First-principles data

CdZn₄Se₄Te [I-4m2], (1 0 0) slab, slab thickness = 8.2 Å by PBEsol+D3(BJ) -> conduction band minimum below the vacuum level 3.72 eV
GeSi5 [R32], (10-11) surface, 11.1 Å film, hydrogen-capped by TASK -> conduction band minimum below the vacuum level 2.99 eV
Si [C2/m], (0 1 0) slab, 7.7 Å layer with hydrogen surface passivation by DFT (PBEsol) -> conduction band minimum below the vacuum level 3.26 eV
Cu₂CrS₄ [P-42m], two-dimensional structure, 3L by DFT-LDA -> conduction band minimum below the vacuum level 5.44 eV